Simulation summary

Formula	Symmetry	Theory	Vibrational free energy at 50 K [meV/atom]	Vibrational free energy at 100 K [meV/atom]	Vibrational free energy at 200 K [meV/atom]	Vibrational free energy at 298 K [meV/atom]	Vibrational free energy at 600 K [meV/atom]	Vibrational free energy at 1000 K [meV/atom]
B1 Be2 F2 K1 O3	#167	r²SCAN	98	96	88	73	-1	-149
Cd1 Cl5 K2 Li1	#36	r2SCAN+rVV10	28	23	1	-33	-178	-430